reaction of H2O with Hf(OH)3(OHfF3) in water to give HfF3(OH) and Hf(OH)4, undissociated species, c = 1 mol/L, pure H2O as implicit solvent only; r2SCAN-D4/SMD//B3LYP-D4 (remark: checked against only a few measurements); Gibbs energy of reaction at 25 °C: 10.5 kJ/mol
Pd in Fm-3m, interstitial He (He_i), lowest-energy site, He coordinated by 6 Pd; r²SCAN (remark: run without spin, though r2SCAN would give the crystal moments); shortest He-Pd distance: 2.12 Å; distance of He from the nearest ideal Pd site: 1.96 Å
wurtzite GaN in P63mc, Mn on Ga's site next to P on N's site, charge 0, C3v symmetry; RPBE at r2SCAN's lattice; bond length P-Mn (at the defect): 2.194 Å
amorphous Al2O3 with an areal fluorine density of 7.2 atoms/nm², etch step *AlF + *O + HF(g) + HF(g) → *AlF-F + *O-H + HF(g) (HF splitting its H-F bond over AlF and O, with a second HF as the proton's relay), at a site with one Al, initially bonded to F at 1.78 Å and to O at 1.80, 1.88, 1.88 and 1.88 Å, 1.11 nm² cell; r2SCAN+rVV10 (remark: not checked against measurements; one patch of a glass that a learned potential made; one site of one small amorphous model; other bonds change too; the surface is metastable, as it has a lower form); reaction energy (from the separated reactants to the separated products, at the best site found): -1.40 eV
Ni1 Si2 in Fm-3m, Al diffusing by the vacancy mechanism, occupying the Si lattice site, associated with a missing Si atom; PBEsol on r2SCAN geometries (remark: not checked against measurements; an upper bound; activation energies built on it missed their lab check); migration barrier (in all three dimensions): 1.28 eV; top of the highest hop in which the guest moves (above the lowest guest-vacancy pair): 1.04 eV
Ga_Si near the interface of the SiO2-capped polar faces of GaN, 5.9 Å into the amorphous SiO2 from interface 1, the Ga face, (0001), of GaN against SiO2, at a site bonded to 4 O, Fermi level at the VBM of GaN, against α-Ga and Si; r²SCAN (remark: one site in one model; not checked against measurements); formation energy (charge 0): 5.62 eV; formation energy (charge -1): 5.66 eV
amorphous Ga-Zn oxide (Ga:Zn = 1:2), O atom (bonded to 1 Ga and 3 Zn; 2.87 Å from the defect) at an O vacancy holding two H (charge 0; as two H on metals; the missing O was bonded to 1 Ga and 3 Zn; nearest metals Ga at 1.8 Å, Zn at 2.1 Å, Zn at 2.2 Å, Zn at 3.1 Å and Zn at 3.2 Å); LAK on r2SCAN geometries (remark: such values missed their lab check; a learned potential made the glass; includes a lasting rearrangement of the glass); quadrupole coupling C_Q of ¹⁷O: -2.87 MHz
rutile SnO2 in P42/mnm, Pd on Sn's site, charge +1, spin 1/2, about C2v symmetry, nucleus: Sn with 6 O at 2.06 to 2.13 Å, 4.84 Å from the atom with the most spin; DD-PBE0 on HSE06 geometries (remark: the isotropic part lacks core polarization); isotropic ¹¹⁹Sn hyperfine coupling a: 5.33 MHz; axial ¹¹⁹Sn hyperfine coupling b (A∥ = a + 2b): 0.15 MHz